Cs2TlVI6 in C2/m; r2SCAN+U+rVV10; formation energy: -1.08 eV per atom